DFT results

MoWCr2Ni2 [Imm2] (1 + 1 superlattice) was studied in PBEsol, where its calculated VBM–CBM gap equals 0.00 eV.

tetragonal LaYAl2O6 [P4/mmm] ((1,1) superlattice) was studied in r2SCAN, where its calculated VBM–CBM gap equals 3.69 eV.

tetragonal HfPd2Cu [P4/mmm] was studied in LDA, where its calculated VBM–CBM gap equals 0.00 eV.

Within MS0, Mg2Zn2S2SeTe [Pmm2] (1 + 1 superlattice) is found to have a calculated VBM–CBM gap of 1.75 eV.

Experiment gives ZrSiO4 (I41/amd) a band gap of 6.5 eV (body-centred tetragonal, approximate experimental value). Within ωB97X, zircon (ZrSiO4) is found to have a calculated VBM–CBM gap of 11.86 eV.

tetragonal YbPdPtPb [P4/mmm] ((1,1) superlattice) was studied in HSE06, where its calculated VBM–CBM gap equals 0.00 eV.

Within PBEsol+SOC, HfSc2Au [P4/mmm] is found to have a calculated VBM–CBM gap of 0.00 eV.

cubic BaBiN3 [Pm-3m] was studied in r2SCAN, where its calculated VBM–CBM gap equals 0.00 eV.